According to DD-RSH-CAM + a hydrogenic model with r²SCAN's band mass, a Li interstitial defect in 1T-HfS2 (remark: a lower state may be missing; this method missed its lab check) has a trap level Et − Ev (+/0) of 2.02 eV and a trap depth Ec − Et (+/0) of 0.02 eV.
According to r2SCAN meta-GGA, substitutional N on the O site adjacent to an Y vacancy in cubic Y2O3 [Ia-3] (most favourable atomic arrangement for each defect charge) (remark: not checked against measurements) has a trap level Et − Ev (2+/+) of 1.35 eV, a pressure coefficient of the (+2/+1) charge transition level with respect to the valence band edge of -22 meV/GPa and a pressure coefficient of the depth of the (+2/+1) charge transition level below the conduction band edge of 49 meV/GPa.
According to r²SCAN+rVV10 with HSE06 band edges, substitutional C on the As site in monoclinic As2Se3 [C2/m] (4i site, CN = 3 (Se), mean d = 2.47 Å) (remark: this method missed its lab check) has a trap level Et − Ev (+/-) of 0.74 eV and a trap depth Ec − Et (+/-) of 0.32 eV.
At the r²SCAN with HSE06 band edges level, an As interstitial defect in Al2MgO4 spinel [Fd-3m] (remark: a lower state may be missing; the guest may have taken a host atom's site; an unsure finite-size correction; the host's gap may be too narrow) shows a trap level Et − Ev (-/3-) of 5.57 eV and a trap depth Ec − Et (-/3-) of 1.61 eV.